First-principles data

When Mg3RhCu2 (P-3m1) is calculated with DFT-r2SCAN, the real part of the relative permittivity at 633 nm is -5.9 and the ε″(633 nm) is 13.
When Tl3InF4 (Pmn21) is calculated with r2SCAN+rVV10, the average volume per atom is 20.1 Å3/atom.
When Ta2RhAu (I4/mmm) is calculated with DFT-r2SCAN, the worst-axis resistivity scaling figure of merit ρ0 × λ is 9.15 ×10⁻¹⁶ Ω m².
We ran r2SCAN+rVV10 shifted to the HSE06 gap on Ge₃Sb₂O₉ (P6₃/m, no. 176) and found that its lowest photon energy with direct absorption coefficient α_dir ≥ 1 μm⁻¹ is 5.18 eV, its calculated blueshift of the absorption onset from the bandgap is 0.71 eV, its lowest photon energy with direct absorption coefficient α_dir ≥ 10 μm⁻¹ is 5.47 eV, its direct contribution to the absorption coefficient at 589 nm is 0.00 per μm and its η_max of an ideal 0.5 μm thick solar cell (direct transitions only) is 0.0 %.